DFT results

## CuPt-ordered Ga₂PAs in No. 160
PBE results
lattice constant a: 3.978 Å
lattice constant c: 19.50 Å
density: 4.572 g/cm³
mean distance to the nearest neighbour: 2.412 Å

## Sn₂Ge₃SSe₄ in No. 8
r2SCAN results
lattice constant a: 12.70 Å
lattice constant b: 5.813 Å
lattice constant c: 9.050 Å
density: 5.345 g/cm³
mean distance to the nearest neighbour: 2.586 Å
β of the conventional cell: 131.7 °

## NbTaC₂ in No. 8, uniaxially strained by -4.5% along [100]
PBE results
lattice constant a: 10.04 Å
lattice constant b: 3.220 Å
lattice constant c: 8.928 Å
density: 11.23 g/cm³
mean distance to the nearest neighbour: 2.217 Å
shortest distance from C to its first shell of neighbours: 2.210 Å

## CrHo₂As₂ in No. 156
PBE results
lattice constant a: 4.317 Å
lattice constant c: 13.36 Å